Simulation summary

Formula, Symmetry, measured, Theory, ΔH_f [eV atom⁻¹]
trirutile CuTa2O6, -, -, r2SCAN+U, -2.64
Y2ZrN3, P-3m1, -, r2SCAN, -1.97
tetragonal β-Bi2O3, -, Bi2O3 (P21/c): formation enthalpy = -578.2 kJ/mol (298 K), r2SCANh, -1.24
MgMnTiO4, P4322, -, r2SCAN+U, -2.86
Sr2Ir2In, C2/c, -, r2SCAN, -0.44
wurtzite LaN, -, "LaN (NaCl type, Fm-3m): formation enthalpy = -72 kcal/mol, or -1.56 eV/atom", r2SCAN+rVV10, -1.54
Li2CeP2, P-3m1, -, r2SCAN+rVV10, -1.13
Zr3WN6, Cmc21, -, r2SCAN, -1.42